{"formula": "Ti2CoNi9", "sg": "P4/mmm, No. 123", "xc": "DFT (r2SCAN)", "dNN(Co–Ni) [Å]": 2.47, "closest Ni–Ni contact distance [Å]": 2.47, "dNN(Ti–Ni) [Å]": 2.51}
{"formula": "Ba2Mg3", "sg": "Fdd2, No. 43", "xc": "DFT (r2SCAN)", "closest Mg–Mg contact distance [Å]": 3.12, "dNN(Ba–Mg) [Å]": 3.69}
{"formula": "CaCo2Ge2", "sg": "I4/mmm, No. 139", "xc": "DFT (r2SCAN)", "dNN(Co–Ge) [Å]": 2.32, "dNN(Ca–Ge) [Å]": 3.10}
{"formula": "TlGeIO6", "sg": "P312, No. 149", "xc": "DFT (r2SCAN)", "dNN(I–O) [Å]": 1.89, "dNN(Ge–O) [Å]": 1.91, "dNN(Tl–O) [Å]": 2.86}
{"formula": "Fe3Zn2", "sg": "P-1", "xc": "DFT (r2SCAN)", "closest Fe–Fe contact distance [Å]": 2.40, "dNN(Fe–Zn) [Å]": 2.52}
{"formula": "LaY3Al4", "sg": "P4/mmm", "xc": "DFT (r2SCAN)", "dNN(Y–Al) [Å]": 3.11, "dNN(La–Al) [Å]": 3.22}
{"formula": "Ca4CrN4", "sg": "Pnma, No. 62", "xc": "DFT (r2SCAN)", "dNN(Cr–N) [Å]": 1.68, "dNN(Ca–N) [Å]": 2.27}
{"formula": "TaMoS4", "sg": "Pm, No. 6", "xc": "r2SCAN+rVV10", "dNN(Mo–S) [Å]": 2.42, "dNN(Ta–S) [Å]": 2.44}
{"formula": "Cs4PbU3S12", "sg": "Im-3m, No. 229", "xc": "r2SCAN+rVV10", "dNN(U–S) [Å]": 2.43, "dNN(Pb–S) [Å]": 2.82, "dNN(Cs–S) [Å]": 3.71}
{"formula": "BaMg2NiGa", "sg": "P4/mmm, No. 123", "xc": "DFT (r2SCAN)", "dNN(Ni–Ga) [Å]": 2.36, "dNN(Mg–Ni) [Å]": 2.50, "dNN(Ba–Mg) [Å]": 3.44}
{"formula": "PbVO2(PO4)", "sg": "P21/c, No. 14", "xc": "DFT (r2SCAN)", "dNN(P–O) [Å]": 1.53, "dNN(V–O) [Å]": 1.63, "dNN(Pb–O) [Å]": 2.39}
{"formula": "YbCd2Sb2", "sg": "P-3m1, No. 164", "xc": "r2SCAN+rVV10", "dNN(Cd–Sb) [Å]": 2.87, "dNN(Yb–Sb) [Å]": 3.19}
{"formula": "Sc3Ru3SiSb2", "sg": "P-62m", "xc": "DFT (r2SCAN)", "dNN(Ru–Si) [Å]": 2.47, "dNN(Sc–Si) [Å]": 2.70, "dNN(Ru–Sb) [Å]": 2.76}
{"formula": "C12H16N3O2", "sg": "C2/c", "xc": "r2SCAN+rVV10", "dNN(C–H) [Å]": 1.08, "dNN(O–N) [Å]": 1.27, "dNN(C–N) [Å]": 1.34, "closest C–C contact distance [Å]": 1.39}
{"formula": "CeP7", "sg": "P21/c, No. 14", "xc": "DFT (r2SCAN)", "closest P–P contact distance [Å]": 2.16, "dNN(Ce–P) [Å]": 3.05}
{"formula": "CaLa2SbN", "sg": "P4/mmm, No. 123", "xc": "r2SCAN+rVV10", "dNN(Ca–N) [Å]": 2.44, "dNN(La–N) [Å]": 2.52, "dNN(La–Sb) [Å]": 3.51}
{"formula": "SrPdIn", "sg": "C2/m, No. 12", "xc": "DFT (r2SCAN)", "dNN(Pd–In) [Å]": 2.70, "dNN(Sr–Pd) [Å]": 2.96}
{"formula": "YAgIn", "sg": "P63/mmc", "xc": "DFT (r2SCAN)", "dNN(Ag–In) [Å]": 2.77, "dNN(Y–Ag) [Å]": 3.29}
{"formula": "Ca2Pt4AgSi3", "sg": "P-4m2, No. 115", "xc": "DFT (r2SCAN)", "dNN(Pt–Si) [Å]": 2.31, "dNN(Pt–Ag) [Å]": 2.62, "dNN(Ca–Pt) [Å]": 3.12}
{"formula": "BaNi2Sn", "sg": "Pmmn, No. 59", "xc": "DFT (r2SCAN)", "dNN(Ni–Sn) [Å]": 2.56, "dNN(Ba–Ni) [Å]": 3.05}
{"formula": "gold", "sg": "I4/mmm, No. 139", "xc": "DFT (r2SCAN)", "closest Au–Au contact distance [Å]": 2.87}
{"formula": "ordered CsMg0.5Cd0.5As", "sg": "P-4m2, No. 115", "xc": "r2SCAN+rVV10", "dNN(Cd–As) [Å]": 2.76, "dNN(Mg–As) [Å]": 2.76, "dNN(Cs–As) [Å]": 3.61}
{"formula": "In2NbBr4Cl2", "sg": "C2/m, No. 12", "xc": "r2SCAN+rVV10", "dNN(Nb–Cl) [Å]": 2.36, "dNN(Nb–Br) [Å]": 2.60, "dNN(In–Br) [Å]": 3.32}
{"formula": "Mn2FeAl", "sg": "Pmmm, No. 47", "xc": "DFT (r2SCAN)", "dNN(Mn–Al) [Å]": 2.63, "dNN(Mn–Fe) [Å]": 2.63}